First-principles data

amorphous InGaZnO4 (cooled at 3 K/ps), O vacancy holding one H (charge 0; as H on metal; the missing O was bonded to 2 In, 1 Ga and 1 Zn; nearest metals Zn at 1.9 Å, Ga at 1.9 Å, In at 2.0 Å, In at 2.4 Å and Zn at 3.2 Å) by DFT (r2SCAN) (remark: not checked against measurements; a learned potential made the glass; it may ionize in a larger cell; this form is never the stable one in HSE06) → standard deviation of the whole ESR pattern from In, Ga and H hyperfine splittings 165.0 mT, standard deviation of the whole ESR pattern from In, Ga and H hyperfine splittings (without the nucleus that adds most) 53.0 mT, participation ratio of the spin (as a share of a cell of about 170 atoms) 0.053